Computed values

Cd2SSe in R-3m by GGA-PBE (remark: doubtful) -> DOS within ~0.2 eV of E<sub>F</sub> 0.110 states/eV per atom
YTaGa6 in I4mm, (100) surface, 6.0 Å film by r2SCAN meta-GGA -> DOS within ~0.2 eV of E<sub>F</sub> 0.656 states/eV per atom
AuCo(110) slab in No. 123, slab thickness = 7.8 Å by GGA-PBE -> DOS within ~0.2 eV of E<sub>F</sub> 1.392 states/eV per atom, spin polarization near E<sub>F</sub> -74.88 %, maximum spin magnetic moment on a single atom 1.952 μ_B
TaTiW<sub>2</sub>(010) slab in No. 35, slab thickness = 6.8 Å by DFT-LDA -> DOS within ~0.2 eV of E<sub>F</sub> 1.227 states/eV per atom
body-centered cubic wolfram(111) slab, slab thickness = 6.4 Å by GGA-PBE -> DOS within ~0.2 eV of E<sub>F</sub> 0.932 states/eV per atom
Cu (copper) in No. 225, (311) facet, slab thickness = 10.8 Å by r2SCAN meta-GGA -> DOS within ~0.2 eV of E<sub>F</sub> 0.278 states/eV per atom
HfN<sub>3</sub>Ti<sub>2</sub>(001) slab in No. 71, slab thickness = 13.7 Å by GGA-PBE -> DOS within ~0.2 eV of E<sub>F</sub> 0.371 states/eV per atom
TaP (tantalum monophosphide) in No. 187, (11-20) facet, slab thickness = 9.9 Å by GGA-PBE -> DOS within ~0.2 eV of E<sub>F</sub> 0.463 states/eV per atom
PtSe<sub>2</sub>Te<sub>2</sub>Ti in No. 156 by rVV10+SOC -> DOS within ~0.2 eV of E<sub>F</sub> 0.398 states/eV per atom
CGeSi<sub>2</sub>(11-20) slab in No. 156, slab thickness = 8.7 Å by GGA-PBE (remark: doubtful) -> DOS within ~0.2 eV of E<sub>F</sub> 0.143 states/eV per atom
AlCu(11-20) slab in No. 187, slab thickness = 12.4 Å by r2SCAN meta-GGA -> DOS within ~0.2 eV of E<sub>F</sub> 0.282 states/eV per atom
BCoFe in No. 69 by GGA-PBEsol -> DOS within ~0.2 eV of E<sub>F</sub> 0.814 states/eV per atom, spin polarization near E<sub>F</sub> -19.01 %, maximum spin magnetic moment on a single atom 1.740 μ_B